Relaxed structures from a DFT study of Pd on Al's site in Al7BN8 (Cm)

They can include metastable forms and reference structures, such as a clean host or a free molecule. Learned potentials proposed many of the starting structures, and made any amorphous part.

A periodic cell (Al41B6N48Pd, charge +1), relaxed in HSE06:
96
Lattice="9.7657 0 0.0055 4.8829 -9.1373 0.0027 -0.0177 0 -10.5579" pbc="T T T"
N 3.135 -0.018 -10.55
N 12.908 -6.098 -10.526
N 8.019 -3.03 -10.55
Al 9.898 -3.031 -10.536
Al 5.044 -0.005 -10.55
N 10.385 -4.59 -9.653
Al 7.355 -4.509 -9.677
N 5.572 -7.602 -9.625
N 10.242 -7.557 -9.619
Al 12.223 -7.563 -9.631
Al 2.502 -4.593 -9.643
N 5.481 -4.531 -9.643
Al 7.376 -1.554 -9.642
Al 2.457 -1.485 -9.589
N 5.49 -1.537 -9.634
N 10.353 -1.478 -9.618
Pd 7.602 -7.483 -9.544
Al 4.96 -4.594 -7.857
N 7.933 -4.551 -7.866
Al 9.836 -4.593 -7.875
Al 4.944 -1.528 -7.853
Al 9.853 -7.659 -7.784
Al 4.977 -7.635 -7.826
N 12.809 -7.519 -7.816
N 3.035 -4.724 -7.79
N 7.903 -1.687 -7.788
Al 9.825 -1.561 -7.836
N 3.032 -1.434 -7.771
N 7.916 -7.911 -7.598
N 5.54 -6.108 -6.993
Al 7.369 -6.111 -6.959
N 10.603 -6.109 -7.013
B 12.225 -6.082 -6.983
Al 2.49 -3.078 -6.968
N 5.71 -3.053 -7.014
N 10.415 -3.081 -7.001
B 7.304 -2.982 -6.965
N 0.812 -0.041 -6.991
N 5.557 -0.036 -6.976
Al 7.393 -0.02 -6.973
B 2.447 -0.065 -6.912
N 12.74 -6.1 -5.408
N 7.851 -3.043 -5.434
Al 4.871 -6.101 -5.279
N 8.025 -6.103 -5.258
Al 9.903 -6.096 -5.254
Al 5.002 -3.051 -5.256
Al 9.757 -3.056 -5.285
N 2.971 -0.048 -5.348
Al 4.873 -0.024 -5.261
N 8.016 -0.009 -5.251
N 3.128 -3.055 -5.245
Al 0.123 -0.017 -5.242
N 10.377 -7.65 -4.366
Al 12.256 -7.654 -4.371
N 5.492 -7.597 -4.364
Al 7.373 -7.595 -4.376
N 5.489 -4.599 -4.373
Al 7.367 -4.597 -4.402
Al 2.495 -4.544 -4.364
N 10.383 -4.546 -4.368
Al 7.375 -1.491 -4.36
Al 2.481 -1.582 -4.335
N 10.365 -1.567 -4.341
N 5.497 -1.514 -4.346
Al 4.949 -7.613 -2.593
Al 9.843 -7.593 -2.594
N 7.923 -4.655 -2.583
Al 9.847 -4.56 -2.598
Al 4.953 -4.536 -2.596
Al 4.959 -1.527 -2.573
Al 9.835 -1.502 -2.566
N 12.8 -7.743 -2.52
N 7.925 -7.467 -2.55
N 3.04 -4.42 -2.513
N 3.036 -1.637 -2.483
N 7.919 -1.368 -2.511
N 5.7 -6.072 -1.78
B 7.339 -6.038 -1.815
N 5.537 -9.117 -1.711
Al 7.364 -9.086 -1.729
N 10.601 -9.121 -1.738
B 12.23 -9.121 -1.737
N 10.451 -6.08 -1.746
Al 12.289 -6.082 -1.709
B 2.454 -3.024 -1.71
N 5.547 -3.036 -1.713
Al 7.386 -3.029 -1.718
N 10.598 -3.033 -1.731
N 7.867 -5.99 -0.349
N 12.743 -9.109 -0.097
Al 9.775 -6.036 -0.061
N 2.981 -3.017 -0.112
Al 4.9 -9.124 0.003
Al 5.053 -6.065 -0.016
Al 4.88 -3.031 -0.003

A periodic cell (Al41B6N48Pd, net moment 1 μB), relaxed in HSE06:
96
Lattice="9.7657 0 0.0055 4.8829 -9.1373 0.0027 -0.0177 0 -10.5579" pbc="T T T"
Al 4.902 -9.108 -10.541
N 12.891 -6.094 -10.529
N 8.021 -3.025 -10.544
Al 9.898 -3.028 -10.532
Al 5.027 -0.013 -10.547
Al 7.355 -4.517 -9.674
N 5.511 -7.583 -9.61
N 10.263 -7.562 -9.618
Al 12.225 -7.564 -9.63
Al 2.489 -4.597 -9.647
N 10.368 -4.591 -9.643
N 5.479 -4.527 -9.64
Al 2.482 -1.471 -9.613
N 5.511 -1.543 -9.627
Al 7.388 -1.547 -9.641
N 10.369 -1.478 -9.62
Pd 7.575 -7.421 -9.511
Al 4.953 -4.595 -7.859
Al 9.831 -4.579 -7.863
Al 4.954 -1.534 -7.854
Al 9.835 -7.666 -7.791
Al 4.97 -7.622 -7.831
N 12.793 -7.503 -7.796
N 3.029 -4.726 -7.797
N 7.914 -4.474 -7.819
N 7.92 -1.674 -7.795
Al 9.838 -1.55 -7.841
N 3.04 -1.434 -7.776
N 7.917 -7.889 -7.562
N 5.536 -6.101 -6.985
Al 7.369 -6.119 -6.969
N 10.587 -6.109 -7.011
B 12.22 -6.103 -6.994
Al 2.498 -3.074 -6.976
N 5.71 -3.062 -7.016
B 7.332 -3.051 -6.999
N 10.423 -3.071 -6.996
N 0.814 -0.031 -6.988
N 5.559 -0.038 -6.973
Al 7.394 -0.025 -6.972
B 2.457 -0.046 -6.913
N 12.74 -6.105 -5.403
N 7.858 -3.05 -5.425
Al 4.872 -6.101 -5.273
N 8.019 -6.096 -5.254
Al 9.896 -6.098 -5.252
N 3.133 -3.062 -5.251
Al 5.009 -3.052 -5.261
Al 9.759 -3.057 -5.282
N 2.974 -0.052 -5.337
Al 4.874 -0.026 -5.26
Al 0.127 -0.017 -5.242
N 8.018 -0.011 -5.247
N 10.378 -7.651 -4.362
Al 12.259 -7.657 -4.366
N 5.495 -7.598 -4.361
Al 7.378 -7.594 -4.369
N 5.488 -4.598 -4.367
Al 7.368 -4.595 -4.398
Al 2.499 -4.549 -4.367
N 10.387 -4.549 -4.366
Al 7.381 -1.499 -4.361
Al 2.485 -1.59 -4.337
N 10.367 -1.568 -4.34
N 5.502 -1.516 -4.345
Al 4.96 -7.615 -2.585
Al 9.841 -7.599 -2.586
N 7.924 -4.648 -2.585
Al 9.845 -4.563 -2.595
Al 4.954 -4.538 -2.59
Al 4.956 -1.528 -2.569
Al 9.843 -1.502 -2.561
N 12.809 -7.742 -2.519
N 7.926 -7.471 -2.546
N 3.041 -4.431 -2.519
N 3.035 -1.659 -2.505
N 7.927 -1.373 -2.511
N 5.698 -6.07 -1.771
B 7.342 -6.029 -1.798
N 5.548 -9.119 -1.708
Al 7.385 -9.104 -1.709
N 10.616 -9.124 -1.737
B 12.236 -9.121 -1.729
N 10.447 -6.083 -1.743
Al 12.285 -6.085 -1.707
B 2.461 -3.03 -1.711
N 5.549 -3.036 -1.71
Al 7.39 -3.029 -1.71
N 10.598 -3.038 -1.729
N 7.865 -5.95 -0.346
N 12.756 -9.108 -0.101
Al 9.76 -6.047 -0.054
N 2.979 -3.041 -0.115
Al 5.041 -6.067 -0.001
Al 4.879 -3.027 0.003
N 3.2 -0.088 -0.035

A periodic cell (Al41B6N48Pd, charge -1, net moment 2 μB), relaxed in HSE06:
96
Lattice="9.7657 0 0.0055 4.8829 -9.1373 0.0027 -0.0177 0 -10.5579" pbc="T T T"
Al 5.007 -6.091 -10.554
N 12.879 -6.075 -10.544
N 8.015 -3.022 -10.542
Al 9.891 -3.042 -10.53
Al 5.029 -0.003 -10.539
Al 7.369 -4.536 -9.682
N 5.328 -7.634 -9.631
N 10.37 -7.584 -9.626
Al 12.281 -7.574 -9.639
Al 2.477 -4.6 -9.65
N 10.361 -4.6 -9.639
N 5.484 -4.542 -9.644
N 5.503 -1.555 -9.63
Al 7.376 -1.552 -9.647
Al 2.488 -1.457 -9.622
N 10.373 -1.494 -9.629
Pd 7.493 -7.444 -9.519
Al 4.958 -4.602 -7.865
Al 9.829 -4.577 -7.862
Al 4.954 -1.533 -7.857
Al 9.832 -7.665 -7.827
Al 4.956 -7.626 -7.845
N 12.785 -7.493 -7.771
N 3.032 -4.723 -7.799
N 7.912 -4.453 -7.807
N 7.925 -1.663 -7.802
Al 9.846 -1.542 -7.849
N 3.044 -1.431 -7.778
N 7.961 -7.865 -7.513
N 5.541 -6.106 -6.99
Al 7.383 -6.131 -6.976
N 10.583 -6.106 -7.012
B 12.213 -6.114 -6.999
Al 2.5 -3.069 -6.983
N 5.709 -3.064 -7.02
B 7.34 -3.06 -7.011
N 10.424 -3.066 -6.996
N 0.822 -0.023 -6.989
N 5.56 -0.04 -6.977
Al 7.39 -0.018 -6.974
B 2.473 -0.015 -6.914
N 12.74 -6.105 -5.399
N 7.858 -3.047 -5.428
Al 4.874 -6.104 -5.28
Al 9.887 -6.102 -5.258
N 3.129 -3.063 -5.254
Al 5.006 -3.053 -5.266
Al 9.758 -3.059 -5.284
N 2.971 -0.056 -5.32
Al 4.869 -0.022 -5.269
N 8.013 -6.086 -5.245
Al 0.131 -0.016 -5.247
N 8.02 -0.012 -5.246
N 10.379 -7.652 -4.365
Al 12.26 -7.657 -4.364
N 5.495 -7.598 -4.36
Al 7.38 -7.591 -4.365
Al 2.497 -4.552 -4.369
N 5.484 -4.598 -4.37
Al 7.365 -4.588 -4.4
N 10.385 -4.552 -4.366
Al 7.378 -1.501 -4.365
Al 2.484 -1.592 -4.333
N 10.366 -1.572 -4.344
N 5.499 -1.516 -4.349
Al 4.963 -7.619 -2.579
Al 9.838 -7.604 -2.585
N 7.921 -4.637 -2.597
Al 9.837 -4.574 -2.591
Al 4.954 -4.548 -2.587
Al 4.95 -1.532 -2.57
Al 9.84 -1.511 -2.566
N 12.809 -7.745 -2.521
N 7.927 -7.473 -2.544
N 3.04 -4.435 -2.525
N 3.031 -1.667 -2.505
N 7.924 -1.383 -2.521
N 5.703 -6.074 -1.765
B 7.354 -6.022 -1.773
N 5.549 -9.132 -1.718
Al 7.389 -9.104 -1.693
N 10.607 -9.133 -1.745
N 10.442 -6.091 -1.741
Al 12.275 -6.088 -1.708
B 2.459 -3.034 -1.709
N 5.546 -3.041 -1.712
Al 7.389 -3.034 -1.709
N 10.595 -3.047 -1.731
B 7.344 0.001 -1.726
N 7.901 -5.906 -0.351
N 2.977 -3.045 -0.117
N 7.857 -0.002 -0.135
Al 9.755 -6.088 -0.029
Al 4.877 -3.041 0.003
N 3.203 -0.072 -0.027
Al 0.004 0.001 -0.003

A periodic cell (Al41B6N48Pd, charge -2, net moment 1 μB), relaxed in HSE06:
96
Lattice="9.7657 0 0.0055 4.8829 -9.1373 0.0027 -0.0177 0 -10.5579" pbc="T T T"
Al 4.895 -9.13 -10.551
Al 4.857 -3.035 -10.55
Al 5.015 -6.093 -10.542
Al 9.883 -3.051 -10.526
N 8.01 -3.038 -10.528
Al 5.007 -0.007 -10.537
Al 2.473 -4.607 -9.654
Al 7.369 -4.586 -9.656
N 5.307 -7.626 -9.622
N 10.4 -7.595 -9.629
Al 12.305 -7.582 -9.64
N 10.356 -4.607 -9.635
N 5.474 -4.534 -9.641
N 5.516 -1.557 -9.624
Al 7.383 -1.556 -9.646
N 10.379 -1.502 -9.631
Al 2.503 -1.444 -9.648
Pd 7.514 -7.267 -9.424
Al 4.955 -4.597 -7.865
Al 9.816 -4.572 -7.861
Al 4.955 -1.53 -7.859
Al 9.852 -1.537 -7.854
Al 9.817 -7.667 -7.842
Al 4.966 -7.614 -7.848
N 12.786 -7.487 -7.759
N 3.027 -4.725 -7.801
N 7.908 -4.39 -7.775
N 7.933 -1.644 -7.799
N 3.046 -1.442 -7.786
N 7.964 -7.881 -7.481
N 5.532 -6.095 -6.981
Al 7.381 -6.132 -7.044
N 10.578 -6.106 -7.015
B 12.209 -6.117 -7.003
Al 2.5 -3.071 -6.992
N 5.705 -3.056 -7.013
B 7.349 -3.053 -7.01
N 10.425 -3.063 -6.994
N 0.82 -0.023 -6.987
N 5.561 -0.037 -6.977
Al 7.39 -0.01 -6.972
B 2.476 -0.02 -6.917
N 12.738 -6.105 -5.394
N 7.856 -3.033 -5.417
Al 4.874 -6.1 -5.278
N 8.001 -6.079 -5.273
Al 9.872 -6.103 -5.268
N 3.125 -3.07 -5.26
Al 9.753 -3.059 -5.283
Al 5.002 -3.049 -5.265
N 2.971 -0.068 -5.316
Al 4.866 -0.022 -5.272
Al 0.128 -0.017 -5.248
N 8.016 -0.01 -5.24
N 10.375 -7.65 -4.367
Al 12.256 -7.654 -4.361
N 5.494 -7.598 -4.363
Al 7.382 -7.588 -4.384
Al 2.492 -4.557 -4.37
N 5.481 -4.593 -4.367
Al 7.362 -4.588 -4.415
N 10.381 -4.555 -4.369
Al 7.376 -1.5 -4.356
Al 2.481 -1.6 -4.335
N 10.362 -1.573 -4.344
N 5.495 -1.514 -4.343
Al 4.97 -7.623 -2.578
Al 9.834 -7.61 -2.584
N 7.926 -7.481 -2.563
Al 4.951 -4.55 -2.584
N 7.917 -4.636 -2.614
Al 9.83 -4.583 -2.59
Al 4.941 -1.532 -2.561
Al 9.843 -1.515 -2.562
N 12.816 -7.747 -2.524
N 3.038 -4.447 -2.531
N 3.023 -1.688 -2.522
N 7.926 -1.392 -2.515
N 5.7 -6.077 -1.766
B 7.354 -6.026 -1.782
Al 7.403 -9.115 -1.679
N 10.618 -9.136 -1.746
N 10.441 -6.097 -1.741
Al 12.274 -6.096 -1.708
N 10.59 -3.056 -1.73
B 2.459 -3.041 -1.709
N 5.545 -3.044 -1.71
Al 7.389 -3.047 -1.696
N 0.672 0.001 -1.725
B 7.348 -0.006 -1.72
N 7.905 -5.88 -0.385
N 2.974 -3.065 -0.123
N 3.229 -0.114 -0.058
N 7.876 -0.011 -0.141
Al 9.742 -6.105 -0.022
N 12.896 -6.076 0.008

A periodic cell (Al41B6N48Pd, charge -3), relaxed in HSE06:
96
Lattice="9.7657 0 0.0055 4.8829 -9.1373 0.0027 -0.0177 0 -10.5579" pbc="T T T"
Al 9.914 -9.134 -10.518
Al 9.71 -6.167 -10.513
Al 5.022 -6.115 -10.526
Al 4.853 -3.054 -10.541
N 8.001 -3.059 -10.513
Al 9.872 -3.076 -10.516
N 5.057 -7.683 -9.623
N 10.545 -7.635 -9.635
Al 12.464 -7.6 -9.643
Al 2.464 -4.609 -9.648
Al 7.385 -4.631 -9.625
N 10.353 -4.619 -9.622
N 5.479 -4.546 -9.633
N 5.501 -1.574 -9.622
Al 7.368 -1.573 -9.644
N 10.383 -1.523 -9.632
Al 2.507 -1.433 -9.644
Pd 7.596 -7.171 -9.369
Al 9.799 -7.647 -7.902
Al 4.954 -4.593 -7.86
Al 9.798 -4.575 -7.855
Al 4.947 -1.522 -7.855
Al 9.844 -1.533 -7.855
Al 4.967 -7.613 -7.835
N 3.028 -4.712 -7.797
N 7.928 -1.61 -7.8
N 3.04 -1.446 -7.783
N 12.788 -7.459 -7.699
N 7.897 -4.331 -7.737
N 7.971 -7.888 -7.445
Al 7.393 -6.121 -7.079
Al 12.257 -9.123 -6.966
N 5.535 -6.088 -6.975
N 10.571 -6.103 -7.01
B 12.2 -6.133 -6.992
Al 2.491 -3.071 -6.99
N 10.415 -3.059 -6.987
N 5.692 -3.046 -7.003
B 7.344 -3.042 -6.995
N 0.815 -0.026 -6.98
N 5.548 -0.024 -6.985
B 2.469 -0.013 -6.911
N 12.732 -6.1 -5.369
N 7.848 -3.021 -5.404
Al 4.868 -6.1 -5.277
N 7.99 -6.073 -5.278
Al 9.86 -6.108 -5.272
N 3.111 -3.069 -5.251
Al 9.745 -3.063 -5.277
Al 4.987 -3.048 -5.26
N 2.961 -0.074 -5.305
Al 4.855 -0.012 -5.284
Al 0.116 -0.02 -5.244
N 8.004 -0.011 -5.23
N 5.486 -7.6 -4.361
Al 7.375 -7.586 -4.392
N 10.366 -7.65 -4.363
Al 2.478 -4.556 -4.36
N 5.471 -4.592 -4.361
Al 7.354 -4.586 -4.418
N 10.367 -4.561 -4.357
Al 7.359 -1.5 -4.35
Al 12.248 -7.653 -4.35
Al 2.473 -1.599 -4.324
N 10.355 -1.576 -4.34
N 5.478 -1.511 -4.343
Al 4.961 -7.633 -2.574
Al 9.828 -7.618 -2.575
N 7.919 -7.494 -2.57
Al 4.941 -4.565 -2.574
N 7.906 -4.642 -2.623
Al 9.815 -4.606 -2.57
Al 4.932 -1.543 -2.557
Al 9.833 -1.532 -2.56
N 12.811 -7.75 -2.522
N 3.028 -4.447 -2.528
N 3.016 -1.69 -2.508
N 7.917 -1.42 -2.521
N 5.697 -6.093 -1.762
B 7.347 -6.04 -1.776
N 5.72 -0.017 -1.753
Al 7.403 -9.11 -1.661
N 10.427 -6.114 -1.717
Al 12.257 -6.102 -1.698
N 5.537 -3.056 -1.706
Al 7.383 -3.072 -1.683
N 10.58 -3.067 -1.723
B 2.454 -3.046 -1.698
N 0.672 -0.015 -1.729
B 7.334 -0.047 -1.706
N 7.916 -5.868 -0.407
N 7.862 -0.076 -0.189
N 2.97 -3.057 -0.12
N 12.902 -6.04 -0.008
N 3.23 -0.073 -0.03
Al 9.762 -0.044 -0.008

A periodic cell (Al41B6N48Pd, charge +5), relaxed in HSE06 with forces of up to 0.16 eV/Å left:
96
Lattice="9.7657 0 0.0055 4.8829 -9.1373 0.0027 -0.0177 0 -10.5579" pbc="T T T"
N 7.974 -9.1 -10.504
N 12.945 -6.081 -10.547
N 8.042 -3.053 -10.504
Al 9.927 -3.018 -10.538
Al 12.247 -7.644 -9.913
Al 7.341 -4.577 -9.75
N 5.607 -7.543 -9.672
N 10.264 -7.53 -9.662
N 10.46 -4.555 -9.668
Al 7.358 -1.546 -9.697
Pd 7.703 -7.38 -9.551
Al 2.544 -4.583 -9.646
N 5.48 -4.503 -9.624
Al 2.465 -1.468 -9.613
N 5.487 -1.501 -9.633
N 10.355 -1.442 -9.579
N 8.099 -5.465 -8.313
N 12.651 -7.826 -8.101
Al 4.667 -7.388 -8.037
Al 9.816 -4.717 -7.964
Al 10.718 -7.51 -7.874
Al 9.721 -1.68 -7.891
Al 5.022 -1.476 -7.867
Al 4.988 -4.504 -7.84
N 3.065 -4.66 -7.716
N 7.851 -1.753 -7.741
N 3.103 -1.469 -7.706
N 5.52 -8.928 -7.203
N 6.721 -8.558 -7.177
N 10.416 -9.081 -6.988
Al 7.211 -6.245 -6.975
N 5.417 -6.075 -7.013
N 10.349 -3.129 -7.033
Al 7.403 -0.099 -6.979
N 10.738 -5.958 -6.914
Al 2.44 -3.079 -6.925
N 5.735 -2.983 -6.95
B 12.177 -5.63 -6.71
B 7.182 -2.681 -6.735
B 2.809 -0.437 -6.72
N 12.749 -5.999 -5.359
N 7.837 -3.002 -5.419
N 12.859 -9.116 -5.256
Al 4.868 -6.054 -5.258
N 7.99 -6.128 -5.339
Al 9.749 -3.047 -5.286
N 3.077 -0.113 -5.325
Al 9.868 -9.128 -5.23
Al 9.865 -6.072 -5.238
N 3.095 -3.041 -5.221
Al 4.963 -3.034 -5.196
Al 4.893 -9.131 -5.07
N 5.515 -7.583 -4.401
Al 7.395 -7.596 -4.363
N 10.371 -7.605 -4.36
Al 12.232 -7.591 -4.355
N 5.502 -4.577 -4.365
Al 7.361 -4.61 -4.397
N 10.343 -4.52 -4.354
N 10.391 -1.542 -4.377
Al 2.461 -4.484 -4.269
N 5.505 -1.498 -4.329
Al 7.359 -1.474 -4.295
Al 2.504 -1.609 -4.247
N 12.819 -7.725 -2.551
Al 4.957 -7.605 -2.591
Al 9.864 -7.585 -2.574
N 7.933 -7.483 -2.564
N 7.936 -4.692 -2.562
Al 9.852 -4.554 -2.573
Al 4.978 -4.518 -2.583
Al 9.85 -1.505 -2.554
N 3.062 -4.381 -2.481
Al 4.974 -1.521 -2.543
N 7.944 -1.389 -2.522
N 3.055 -1.637 -2.449
B 7.33 -6.12 -1.869
N 5.726 -6.077 -1.808
N 10.479 -6.069 -1.751
B 7.373 -0.02 -1.758
N 5.559 -9.114 -1.743
Al 7.379 -9.097 -1.705
N 10.61 -9.117 -1.734
Al 12.311 -6.053 -1.733
B 2.477 -3.011 -1.689
N 5.577 -3.03 -1.696
Al 7.409 -3.043 -1.699
N 10.616 -3.016 -1.728
N 7.924 -5.941 -0.416
N 7.904 -0.039 -0.228
Al 5.073 -6.03 -0.057
Al 9.837 -5.99 -0.061
N 2.998 -2.993 -0.078
Al 4.949 -9.093 -0.025
Al 9.89 -9.124 -0.001
Al 4.889 -3.005 -0.003

A periodic cell (Al41B6N48Pd, charge -1), relaxed in HSE06:
96
Lattice="9.7657 0 0.0055 4.8829 -9.1373 0.0027 -0.0177 0 -10.5579" pbc="T T T"
Al 5.012 -6.07 -10.55
Al 4.855 -3.023 -10.553
Al 4.92 -9.099 -10.535
N 12.877 -6.093 -10.539
N 8.017 -3.033 -10.537
Al 9.893 -3.032 -10.53
Al 4.999 -0.018 -10.545
Al 2.478 -4.605 -9.655
Al 7.354 -4.549 -9.669
N 5.447 -7.571 -9.601
N 10.299 -7.569 -9.619
Al 12.24 -7.57 -9.632
N 10.359 -4.598 -9.643
N 5.471 -4.524 -9.64
Al 2.502 -1.456 -9.646
N 5.525 -1.549 -9.622
Al 7.393 -1.549 -9.644
N 10.376 -1.484 -9.626
Pd 7.559 -7.32 -9.455
Al 4.95 -4.597 -7.861
Al 9.823 -4.578 -7.864
Al 4.954 -1.536 -7.858
Al 9.826 -7.674 -7.805
Al 4.962 -7.615 -7.835
N 12.783 -7.499 -7.782
N 3.024 -4.73 -7.803
N 7.91 -4.441 -7.8
N 7.929 -1.665 -7.795
Al 9.847 -1.547 -7.849
N 3.042 -1.442 -7.784
N 7.921 -7.892 -7.536
N 5.528 -6.097 -6.979
Al 7.366 -6.131 -7.007
N 10.579 -6.112 -7.012
B 12.212 -6.114 -7
Al 2.498 -3.075 -6.989
N 5.709 -3.062 -7.014
B 7.34 -3.057 -7.005
N 10.423 -3.071 -6.997
N 0.812 -0.029 -6.989
N 5.557 -0.042 -6.972
Al 7.392 -0.025 -6.972
B 2.463 -0.042 -6.919
N 12.736 -6.11 -5.401
N 7.856 -3.047 -5.421
Al 4.87 -6.101 -5.272
N 8.008 -6.094 -5.267
Al 9.882 -6.103 -5.258
N 3.129 -3.071 -5.262
Al 5.005 -3.053 -5.263
Al 9.755 -3.058 -5.285
N 2.972 -0.062 -5.333
Al 4.87 -0.03 -5.261
Al 0.125 -0.019 -5.245
N 8.015 -0.013 -5.244
N 10.374 -7.654 -4.364
Al 12.256 -7.658 -4.363
N 5.493 -7.6 -4.363
Al 7.378 -7.596 -4.376
Al 2.495 -4.555 -4.372
N 5.484 -4.597 -4.366
Al 7.365 -4.598 -4.406
N 10.383 -4.553 -4.37
Al 7.379 -1.502 -4.355
Al 2.481 -1.6 -4.342
N 10.362 -1.572 -4.343
N 5.5 -1.519 -4.341
Al 4.968 -7.621 -2.581
Al 9.836 -7.608 -2.584
N 7.925 -7.478 -2.557
N 7.92 -4.646 -2.596
Al 9.838 -4.57 -2.597
Al 4.951 -4.543 -2.586
Al 4.945 -1.529 -2.561
Al 9.847 -1.506 -2.558
N 12.815 -7.745 -2.523
N 3.039 -4.445 -2.529
N 3.026 -1.684 -2.53
N 7.931 -1.382 -2.511
N 5.694 -6.074 -1.769
B 7.344 -6.034 -1.795
N 5.555 -9.126 -1.711
Al 7.402 -9.122 -1.69
N 10.626 -9.128 -1.738
B 12.237 -9.128 -1.721
N 10.443 -6.088 -1.747
Al 12.28 -6.093 -1.711
B 2.461 -3.04 -1.716
N 5.547 -3.039 -1.709
Al 7.389 -3.037 -1.704
N 10.593 -3.048 -1.732
N 7.867 -5.928 -0.362
N 12.767 -9.116 -0.11
Al 9.751 -6.066 -0.051
N 2.974 -3.067 -0.124
N 3.229 -0.135 -0.069

A periodic cell (Al41B6N48Pd, charge +1, net moment 2 μB), relaxed in HSE06:
96
Lattice="9.7657 0 0.0055 4.8829 -9.1373 0.0027 -0.0177 0 -10.5579" pbc="T T T"
N 12.894 -6.112 -10.526
N 8.017 -3.032 -10.535
Al 9.893 -3.042 -10.536
N 5.534 -7.613 -9.629
Pd 7.536 -7.582 -9.593
N 10.245 -7.586 -9.628
Al 12.219 -7.581 -9.636
Al 2.493 -4.61 -9.643
N 10.374 -4.595 -9.635
N 5.476 -4.538 -9.632
Al 7.347 -4.493 -9.632
N 5.504 -1.557 -9.628
Al 7.381 -1.554 -9.633
Al 2.467 -1.524 -9.625
N 10.361 -1.491 -9.625
Al 4.945 -4.583 -7.851
Al 9.835 -4.565 -7.856
Al 4.953 -1.523 -7.853
Al 4.959 -7.613 -7.825
Al 9.867 -7.637 -7.799
N 12.795 -7.503 -7.81
N 3.028 -4.715 -7.795
N 7.919 -4.457 -7.807
N 7.915 -1.67 -7.788
Al 9.83 -1.548 -7.843
N 3.031 -1.406 -7.79
N 7.93 -7.805 -7.585
N 5.533 -6.094 -6.989
Al 7.361 -6.063 -6.952
N 10.594 -6.094 -7.009
B 12.222 -6.08 -6.988
Al 2.495 -3.061 -6.977
N 5.708 -3.052 -7.014
N 10.423 -3.059 -6.992
B 7.328 -3.033 -6.987
N 0.819 -0.018 -7.006
N 5.553 -0.02 -6.983
Al 7.391 -0.02 -6.973
B 2.439 -0.048 -6.949
N 12.738 -6.098 -5.409
N 7.856 -3.046 -5.413
N 2.974 -0.024 -5.383
Al 4.87 -6.095 -5.271
N 3.136 -3.057 -5.259
Al 9.756 -3.051 -5.278
Al 5.012 -3.05 -5.258
Al 4.879 -0.015 -5.267
N 8.018 -0.004 -5.252
N 8.02 -6.087 -5.245
Al 9.898 -6.091 -5.248
Al 0.126 -0.01 -5.249
Al 12.257 -7.652 -4.369
N 5.496 -7.594 -4.362
Al 7.375 -7.584 -4.371
N 10.375 -7.646 -4.36
N 5.492 -4.597 -4.361
Al 7.371 -4.593 -4.376
Al 2.496 -4.543 -4.369
N 10.382 -4.543 -4.358
Al 2.487 -1.581 -4.362
N 10.373 -1.558 -4.35
N 5.499 -1.507 -4.354
Al 7.379 -1.493 -4.363
Al 4.953 -7.626 -2.589
Al 9.842 -7.604 -2.584
Al 9.848 -4.575 -2.586
Al 4.952 -4.547 -2.587
Al 4.958 -1.54 -2.581
Al 9.839 -1.516 -2.574
N 12.804 -7.752 -2.519
N 7.919 -7.478 -2.526
N 7.922 -4.682 -2.539
N 3.038 -4.441 -2.519
N 3.037 -1.671 -2.526
N 7.924 -1.383 -2.513
N 5.705 -6.087 -1.758
B 7.326 -6.068 -1.782
Al 2.488 -0.004 -1.751
N 5.541 -9.133 -1.717
N 10.612 -9.135 -1.747
B 12.232 -9.133 -1.742
N 10.443 -6.092 -1.727
Al 12.283 -6.097 -1.709
B 2.457 -3.052 -1.722
N 5.548 -3.045 -1.712
Al 7.387 -3.035 -1.701
N 10.598 -3.047 -1.732
N 7.875 -5.942 -0.27
N 12.746 -9.119 -0.102
N 2.98 -3.062 -0.122
N 3.194 -0.142 -0.065
Al 5.032 -6.063 -0.001
Al 9.785 -6.052 -0.031
Al 4.88 -3.041 -0.001
Al 0.013 -0.008 -0.008
Al 5.062 -0.039 -0.005
